Simulation summary

According to transition-state theory on optB88-vdW//r2SCAN+rVV10 (no better than guessing on published processes), the initial uptake of HfCl4 with no inhibitor on clean cobalt (0001) versus OH-terminated amorphous SiO2 (4.1 OH/nm²) (P_prec = 10 Pa) (remark: r2SCAN+rVV10 missed its lab check on sticking probabilities; first steps on ideal surfaces, not a film's selectivity; one patch of a glass that a learned potential made; the slab has a lower form; this approach missed its lab check on selectivity; uptake on Co(0001) may be too high) has a log10 of the Co(0001)/SiO2 uptake rate ratio at 150 °C of 0.0 and a log10 of the Co(0001)/SiO2 uptake rate ratio at 250 °C of 0.0.